We ran DFT-HSE06 on interstitial Mg in Ta₃N₅ [Cmcm, no. 63] and found that its distance between Mg and its nearest neighbor N in the +2 charge state is 2.24 angstrom.